{"formula": "oxygen vacancy (V_O) in amorphous indium gallium oxide with In:Ga = 2:1", "case": "sample #1, 180 atoms", "xc": "HISS", "remark": "a learned potential made the glass; not checked against measurements", "energy of the conduction band minimum relative to the (+2/0) transition level, between each charge state's most favourable site [eV]": -0.29}